Calculated properties

| formula | space group | system | method | result |
|---|---|---|---|---|
| C8H20N22O6 | No. 2 | - | r2SCAN+rVV10 | electron effective mass m* 20.00 m_0 |
| YMgRh4In2 | No. 123 | - | r2SCAN | resistivity–mean free path product along the worst axis 25.4 ×10⁻¹⁶ Ω m² |
| Y2FeSi4 | Amm2 | - | r2SCAN | enthalpy of formation -0.57 eV atom⁻¹ |
| C7H10OS4Si | No. 2 | - | r2SCAN+rVV10 | oxygen 2p occupation number per atom 4.5; occupied O 2p band center relative to the valence band maximum -4.24 eV; sulfur 3p occupation number per atom 3.9; occupied S 3p band center relative to the valence band maximum -3.24 eV |
| BaRhAl11 | No. 12 | - | r2SCAN | mean Bader atomic volume of barium 24.2 Å^3; mean Bader atomic volume of rhodium 30.4 Å^3; mean Bader atomic volume of aluminum 16.2 Å^3 |
| Sc4Rh2In5 | No. 10 | - | r2SCAN | principal component of the electric field gradient at the rhodium site 10.3 ×10²¹ V/m²; Rh-site field-gradient asymmetry parameter 0.58 |
| Ba3Au2Al4 | No. 12 | - | r2SCAN | Ba-5d N(EF) per eV per Ba atom 0.68; Au-5d N(EF) per eV per Au atom 0.090; Al-3p N(EF) per eV per Al atom 0.67 |
| Tl2ZnPdF6 | No. 123 | - | r2SCAN | mean Bader charge on thallium atoms 0.89 e; mean Bader charge on zinc atoms 1.51 e; mean Bader charge on palladium atoms 1.29 e; mean Bader charge on fluorine atoms -0.77 e |
| Mn2FeIr | I4/mmm | - | r2SCAN | average volume per atom 13.2 A^3/atom |
| RuAgSb6 | C2/m | 99Ru Mössbauer spectrum | r2SCAN+rVV10 | isomer shift (IS) at the Ru site relative to Ru metal -0.46 mm/s; Ru quadrupole coupling constant 0.21 mm/s; principal component of the electric field gradient at the ruthenium site 2.75 ×10²¹ V/m²; Ru-site field-gradient asymmetry parameter 0.43 |
| Cs3WH7 | No. 42 | - | r2SCAN | magnitude of the spin contribution to the tungsten magnetic moment in the presence of SOC 0.57 μB |
| MgPtSn2 | Cmcm | - | r2SCAN | resistivity–mean free path product along the worst axis 21.3 ×10⁻¹⁶ Ω m² |
| Ca2InGaF8 | No. 10 | - | r2SCAN | second-order elastic constant C11 71.1 GPa; second-order elastic constant C12 34.6 GPa; second-order elastic constant C13 47.4 GPa; second-order elastic constant C22 127 GPa; second-order elastic constant C23 41.4 GPa; second-order elastic constant C33 74.9 GPa |
| ZrTa3N6 | No. 11 | - | HSE06 | calculated band gap 0.00 eV |
| SrPdGaSn | R3m | - | r2SCAN | ħω_p 4.67 eV; rms Fermi velocity ⟨v_F²⟩^(1/2) 6.96 ×10⁵ m/s; resistivity–mean free path product (ρλ) 17.1 ×10⁻¹⁶ Ω m²; smallest principal plasma frequency 3.50 eV; ωp,max 5.15 eV; best-axis ρλ 14.6 ×10⁻¹⁶ Ω m² |
| Zr3Ir2In3 | No. 189 | - | r2SCAN | electronic density of states at the Fermi level N(EF) 0.31 per eV per atom |
| ZrMo2Al4 | I4/mmm | - | r2SCAN | free-carrier plasma energy without interband screening 3.35 eV; minimum Drude plasma frequency over polarization directions 3.27 eV; lowest bulk plasmon energy 17.82 eV; solar absorptance αs (opaque) 44 %; light transmittance τv of a 10 nm layer 29 %; spectral width of the hyperbolic regime 0.00 eV |
| LaMn2Al2C | No. 123 | - | r2SCAN | lanthanum 5d occupation number per atom 2.4; mean energy of the filled lanthanum 5d states measured from the Fermi level -2.29 eV; lanthanum 4f occupation number per atom 0.2; mean energy of the filled lanthanum 4f states measured from the Fermi level -1.65 eV; manganese 3d occupation number per atom 5.7; mean energy of the filled manganese 3d states measured from the Fermi level -2.61 eV |
| Tl2PuF6 | No. 71 | - | r2SCAN+U | enthalpy of formation -3.05 eV atom⁻¹ |
| YAg4Zn2 | No. 139 | - | r2SCAN | Im ε_inter at ħω = 3 eV 11; Im ε_inter at ħω = 5 eV 4.6 |
| Fr2Mg3F8 | No. 12 | - | r2SCAN shifted to the HSE06 gap | n(589 nm) nearly ⊥ bc 1.46; refractive index (589 nm, 5° from c) 1.47; refractive index at 589 nm for light polarized along b 1.48 |
| Ag2AuNpCl8 | No. 2 | - | r2SCAN+rVV10 | effective hole mass 6° away from the [01−1] direction 5.0 m_0; effective hole mass 25° away from the [1−10] direction 18 m_0 |
| TaOBr2Cl | No. 12 | - | r2SCAN+rVV10 | hole eff. mass (b direction) 0.75 m_0; effective mass of holes at 4° to the bc-plane normal 21 m_0; effective hole mass along a direction tilted 4° from the c axis 31 m_0 |
| TiTaZn4 | Pmmm | - | r2SCAN | ħω_p 3.12 eV; rms Fermi velocity ⟨v_F²⟩^(1/2) 3.44 ×10⁵ m/s; resistivity–mean free path product (ρλ) 18.6 ×10⁻¹⁶ Ω m²; smallest principal plasma frequency 2.20 eV; ωp,max 4.36 eV; best-axis ρλ 10.7 ×10⁻¹⁶ Ω m² |